First-principles data

formula & symmetry & system & functional & remark & result \\
\hline
ZrTi3NbN5 & I4mm & +3% biaxial strain in the (001) plane, other dimensions held & PET-OMat-S (machine-learned potential) & - & strain energy E_s 34.27 meV per atom; ⟨σ_∥⟩ (tension positive) 16.10 GPa \\
In3AlN4 & R3m & -3% biaxial strain in the (10-10) plane, other dimensions held & DFT (PBEsol) & doubtful & strain energy E_s 30.75 meV per atom \\
In2GaAlSb4 & Pmm2 & -3% uniaxial strain along [010] & r2SCAN meta-GGA & - & strain energy E_s 6.924 meV per atom; uniaxial stress (tension positive) -2.322 GPa \\
HfS2 & - & 2D form, -1.5% biaxial strain in its plane & PET-OMat-S (machine-learned potential) & - & strain energy E_s 5.512 meV per atom; average in-plane stress σ_2D (+ tensile, − compressive) -1.552 N/m \\
MnFeCoSn & F-43m & -0.75% uniaxial strain along [110] & PET-OMat-S (machine-learned potential) & - & strain energy E_s 0.443 meV per atom; uniaxial stress (tension positive) -1.433 GPa \\
ordered Hf0.75Zr0.25Se1.25Te0.75 & Pm & -1.5% biaxial strain in the (001) plane & r2SCAN+rVV10 & - & strain energy E_s 4.021 meV per atom; ⟨σ_∥⟩ (tension positive) -1.550 GPa \\
half-Heusler LuNiSb & F-43m & +3.6% biaxial strain in the (111) plane & DFT-LDA & - & strain energy E_s 30.36 meV per atom; ⟨σ_∥⟩ (tension positive) 7.132 GPa \\
WSeS & Cm & +2% biaxial strain in the (001) plane & PET-OMAD-S+D3(BJ) (machine-learned potential) & - & strain energy E_s 12.20 meV per atom; ⟨σ_∥⟩ (tension positive) 5.391 GPa \\
ordered ZnS0.6Se0.2Te0.2 & Imm2 & -1.5% biaxial strain in the (001) plane & Stillinger-Weber (force field) & - & strain energy E_s 3.935 meV per atom; ⟨σ_∥⟩ (tension positive) -1.884 GPa \\
SrHfO3 & Imma & -1% uniaxial strain along [100] & DFT (PBEsol) & - & strain energy E_s 1.115 meV per atom; uniaxial stress (tension positive) -2.478 GPa \\
InGa2As3 & I-4m2 & -1.6% biaxial strain in the (001) plane & CHGNet 0.3.0 (machine-learned potential) & - & strain energy E_s 0.975 meV per atom; ⟨σ_∥⟩ (tension positive) -0.353 GPa \\
ordered Sc0.25In0.25Al0.5N & I-4 & +2.4% uniaxial strain along [001] & DFT (PBEsol) & - & strain energy E_s 2.188 meV per atom; uniaxial stress (tension positive) 2.473 GPa \\
ordered W0.5Mo0.5S0.5Se1.5 & P3m1 & +3% biaxial strain in the (0001) plane, other dimensions held & GFN1-xTB (tight binding) & - & strain energy E_s 18.87 meV per atom; ⟨σ_∥⟩ (tension positive) 5.085 GPa \\
LiMg6GaO8 & P4/mmm & +2% uniaxial strain along [110] & CHGNet 0.3.0 (machine-learned potential) & - & strain energy E_s 2.159 meV per atom; uniaxial stress (tension positive) 3.643 GPa \\
Fe3Co2Pd5 & C2/m & +1.6% biaxial strain in the (100) plane & EAM (force field) & - & strain energy E_s 6.238 meV per atom; ⟨σ_∥⟩ (tension positive) 4.651 GPa \\
LaYO3 & P-3m1 & +1% biaxial strain in the (10-10) plane & MACE-MPA-0 (machine-learned potential) & - & strain energy E_s 0.603 meV per atom; ⟨σ_∥⟩ (tension positive) 0.686 GPa \\